## hexagonal Hf3Ir2In3 in P-62m
DFT-r2SCAN results
elastic shear modulus: 65 GPa
Young's modulus: 169 GPa

## hexagonal Sm3FeAlS7 in P6_3
DFT-r2SCAN results
elastic shear modulus: 31 GPa
Young's modulus: 81 GPa

## tetragonal NaAgGa2O4 in I-4
DFT-r2SCAN results
elastic shear modulus: 30 GPa
Young's modulus: 81 GPa

## ilmenite-type MgGeO3 in R-3
DFT-r2SCAN results
elastic shear modulus: 108 GPa
Young's modulus: 271 GPa

## cubic CrB4 (chromium tetraboride) in Im-3m
DFT-r2SCAN results
elastic shear modulus: 143 GPa
Young's modulus: 350 GPa

## cubic KIrO3 in Pm-3m
DFT-r2SCAN results
elastic shear modulus: 108 GPa
Young's modulus: 270 GPa

## MgTi3N4 in Cmmm
DFT-r2SCAN results
elastic shear modulus: 199 GPa
Young's modulus: 477 GPa

## tetragonal MgTiN2 in I4_1/amd
DFT-r2SCAN results
elastic shear modulus: 173 GPa
Young's modulus: 415 GPa

## orthorhombic Sc3GeSe2 in Immm
DFT-r2SCAN results
elastic shear modulus: 57 GPa
Young's modulus: 140 GPa

## orthorhombic ThCrB4 in Pbam
DFT-r2SCAN results
elastic shear modulus: 188 GPa
Young's modulus: 436 GPa

## rhombohedral RbSbF6 (rubidium hexafluoroantimonate) in R-3
DFT-r2SCAN results
elastic shear modulus: 10 GPa
Young's modulus: 25 GPa

## monoclinic CoTi2S4 in C2/m
DFT-r2SCAN results
elastic shear modulus: 60 GPa
Young's modulus: 146 GPa